Computed values

formula  symmetry  system  functional  remark  result
vacancy-ordered double perovskite rubidium hexabromotitanate(IV)  -  Sb substituting for Ti, 1 of 4 replaced  N12  -  net spin moment of the cell 0.997 μB; largest spin moment on one atom 0.143 μB
K$_2$NaGaI$_4$  P2/m  Se substituting for I (next to 2 Ga, 3 K and 1 Na), Se doping level: 25%  optB88-vdW  doubtful  net spin moment of the cell 0.199 μB; largest spin moment on one atom 0.079 μB
CuZn$_2$WO$_6$  P1  neutral O vacancy defect (site 1 of 6), 30 atoms per supercell  AM05  -  net spin moment of the cell 1 μB; largest spin moment on one atom 0.372 μB
Mo$_4$SSe$_4$Te$_3$  Cm  neutral Mo-on-Se antisite (site 4 of 4), 24 atoms per supercell  vdW-DF2  -  net spin moment of the cell 2 μB; largest spin moment on one atom 1.604 μB
wurtzite beryllium oxide  -  Rh substituting for Be, 1 of 18 replaced  TPSS  -  net spin moment of the cell 3 μB; largest spin moment on one atom 1.625 μB
NaBaHgBi  F$\bar{4}$3m  neutral Na-on-Hg antisite, 32 atoms per supercell  DFT-PBEsol  doubtful  net spin moment of the cell 0.924 μB; largest spin moment on one atom 0.117 μB
Li14P2N6O3  P-3  neutral Li vacancy (9-fold site), 25-atom cell  DFT-r2SCAN  -  net spin moment of the cell 1 μB; largest spin moment on one atom 0.155 μB
KLa2TaO6  R3  neutral Ta-on-La antisite (site 2 of 2), 30-atom cell  r2SCAN+D3(BJ)  doubtful: the moment doesn't fit the electron count, so bands are partly filled on this k-mesh  net spin moment of the cell 1.75 μB; largest spin moment on one atom 0.561 μB
NaBaScSi$_2$O$_7$  P2$_1$/m  H substituting for O (site 1 of 5), 1 of 14 replaced  DFT-r2SCAN  -  net spin moment of the cell 1 μB; largest spin moment on one atom 0.102 μB
potassium ferrite  I$\bar{4}$2d  Mn substituting for Fe, 1 of 8 replaced  DFT (LDA)  -  net spin moment of the cell 1 μB; largest spin moment on one atom 3.667 μB
ZrRuI$_6$  P31m  Sc substituting for Zr, 1 of 6 replaced  rVV10  -  net spin moment of the cell 1 μB; largest spin moment on one atom 0.224 μB
copper aluminum diselenide  P4$_2$/m  Zn substituting for Cu, 1 of 8 replaced  LC-ωPBE  -  net spin moment of the cell 1 μB; largest spin moment on one atom 0.293 μB
cadmium iodide  -  Te substituting for I in a sheet, 1 of 24 replaced  DFT-PBEsol  -  net spin moment of the cell 1 μB; largest spin moment on one atom 0.313 μB
Ba$_4$HfO$_6$  R$\bar{3}$c  La substituting for Ba (6-fold site), 1 of 16 replaced  OFR2  doubtful  net spin moment of the cell 0.924 μB
Rb$_3$Mn$_2$Br$_7$  I4/mmm  neutral Br vacancy defect (site 1 of 3), 24 atoms per supercell  r2SCAN+rVV10  not the ground state; doubtful: the moment doesn't fit the electron count, so bands are partly filled on this k-mesh  net spin moment of the cell 19.22 μB; largest spin moment on one atom 4.457 μB
Ti2Pt2InBi  Fdd2  Ag substituting for Pt, 1 in 8  DFT-r2SCAN  -  net spin moment of the cell 1 μB; largest spin moment on one atom 0.821 μB
LiYB$_4$H$_{16}$  P$\bar{4}$2m  neutral H vacancy defect (site 2 of 3), 44 atoms per supercell  DFT (LDA)  -  net spin moment of the cell 1 μB; largest spin moment on one atom 0.079 μB
barium metavanadate  C2/m  neutral O vacancy defect (site 2 of 3), 27 atoms per supercell  DFT-r2SCAN  -  net spin moment of the cell 1.999 μB; largest spin moment on one atom 0.613 μB
BeZnI4  I222  Cu substituting for Zn, 1 in 8  rVV10  -  net spin moment of the cell 1 μB; largest spin moment on one atom 0.286 μB
In$_5$GaSe$_6$  P3m1  Pb substituting for In (site 2 of 5), 1 of 20 replaced  BEEF-vdW  doubtful: the moment doesn't fit the electron count, so bands are partly filled on this k-mesh  net spin moment of the cell 0.662 μB; largest spin moment on one atom 0.104 μB
Ruddlesden-Popper Ba$_2$ZrO$_4$  I4/mmm  vanadium substituting for Zr, 1 of 5 replaced  PBEsol+SOC  -  net spin moment of the cell 1 μB; largest spin moment on one atom 0.896 μB; largest orbital moment on one atom, in size 0.026 μB
HfGe$_3$Si$_2$N$_8$  R3m  neutral Si vacancy defect (6-fold site), 28 atoms per supercell  DFT-r2SCAN  -  net spin moment of the cell 4 μB; largest spin moment on one atom 0.526 μB
lithium azide  R$\bar{3}$m  C substituting for N (1-fold site), 1 of 24 replaced  BEEF-vdW  -  net spin moment of the cell 0.998 μB; largest spin moment on one atom 0.373 μB
Cr$_2$GaSe$_4$  Fd$\bar{3}$m  neutral Se-on-Ga antisite, 28 atoms per supercell  HISS  -  net spin moment of the cell 26.03 μB; largest spin moment on one atom 3.387 μB
α-MnMoO4  C2/m  Al substituting for Mn (site 2 of 2), 12.5% Al  PBEsol+U  not the ground state  net spin moment of the cell 34 μB; largest spin moment on one atom 4.593 μB
Mg$_2$Cd$_3$HgS$_6$  Cm  Bi substituting for S (next to 3 Cd and 1 Mg), 1 of 18 replaced  BEEF-vdW  -  net spin moment of the cell 0.998 μB; largest spin moment on one atom 0.278 μB
CsMnO6At  P312  neutral O vacancy, 27-atom cell  DFT-PBEsol  -  net spin moment of the cell 6.998 μB; largest spin moment on one atom 2.490 μB
TiVO$_3$  R32  neutral vanadium vacancy defect, 40 atoms per supercell  DFT-r2SCAN  doubtful: the moment doesn't fit the electron count, so bands are partly filled on this k-mesh  net spin moment of the cell 2.394 μB; largest spin moment on one atom 1.795 μB
Rb$_3$RhF$_6$  P$\bar{1}$  Ti substituting for Rh, 1 of 4 replaced  r2SCAN+rVV10  -  net spin moment of the cell 1 μB; largest spin moment on one atom 0.746 μB
InMn2GaO6  R3  Pb substituting for Ga, 1 in 4  r2SCAN+rVV10  doubtful: the cell isn't fully relaxed  net spin moment of the cell 31 μB; largest spin moment on one atom 3.774 μB
wurtzite-derived Mg$_2$PN$_3$  -  Se substituting for P, 1 of 6 replaced  DFT-r2SCAN  -  net spin moment of the cell 1 μB; largest spin moment on one atom 0.356 μB
In6Ga2P3As5  P1  neutral Ga-on-P antisite (next to 2 Ga and 2 In), 32-atom cell  r2SCAN+D4  doubtful: the moment doesn't fit the electron count, so bands are partly filled on this k-mesh  net spin moment of the cell 0.556 μB; largest spin moment on one atom 0.074 μB